DFT results

Q: What does DFT (PBEsol) give for a neutral Ta vacancy in TaNb2N3 (P-3m1) (48-atom cell, from the pure elements)?
A: The defect formation enthalpy ΔHf is 1.7 eV.

Q: What does HSE06 hybrid DFT give for Ru substituting for Rh in La5Rh2Au (Fmmm) (1 in 8)?
A: The electronic density of states near the Fermi level (within about 0.4 eV) is 0.872 states/eV per atom.

Q: What does r2SCAN meta-GGA give for tetragonal Ga2AlPdNi4 (P4/mmm, no. 123)?
A: The electronic density of states near the Fermi level (within about 0.4 eV) is 0.406 states/eV per atom and the energy relative to the composition-weighted average of Ni4PdAl3 and Ni4PdGa3 in their P4/mmm forms is -5.891 meV/atom.

Task: estimate the SCAN+rVV10 result for monoclinic MnN4H8Cl2 (C2/m, no. 12).
Answer: maximum local spin moment 4.530 Bohr magnetons

Task: estimate the MS-PBEl result for Pt-site Re (Re_Pt) (4-fold site) in trigonal Pt2Si (P31m, no. 157) (1 in every 18 substituted).
Answer: electronic density of states near the Fermi level (within about 0.4 eV) 0.323 states/eV per atom

Q: What does r2SCAN+rVV10 give for rhombohedral Al2PtBa (R3m, no. 160)?
A: The atomic volume is 25 A^3/atom.

Task: estimate the PET-MAD-S 1.6 (machine-learned potential) result for orthorhombic Ti3B3N (001) (Cmcm, no. 63) (7.5 Å thin film).
Answer: surface energy 3.5 J m-2

Q: What does HISS give for Ta-site Li (Li_Ta) in M-type TaGdO4 (C2/c, no. 15) (1 in every 4 substituted) (remark: doubtful)?
A: The computed max. energy gap near EF is 3.487 eV.

Task: estimate the optB88-vdW result for Ca2PF (Pmmn).
Answer: atomic volume 21 A^3/atom

Task: estimate the SevenNet-0 (machine-learned potential) result for Ag substituting for Mg in CaMgIn (I4/mmm) (1 in 10).
Answer: substitutional energy -0.2 eV

Q: What does HSE12 give for tetragonal Ni2B (I4/mcm, no. 140)?
A: The electronic density of states near the Fermi level (within about 0.4 eV) is 0.341 states/eV per atom.

Q: What does DFT (PBEsol) give for tetragonal IrCrTi2 (P4/mmm, no. 123)?
A: The c33 is 373.3 GPa, the c44 is 91.48 GPa, the Poisson's ratio (Voigt–Reuss–Hill average) is 0.306, the longitudinal wave velocity of the polycrystalline aggregate is 5.844 km s⁻¹, the speed of sound (shear waves, polycrystal) is 3.092 km s⁻¹ and the Debye temperature from elastic constants is 428.2 K.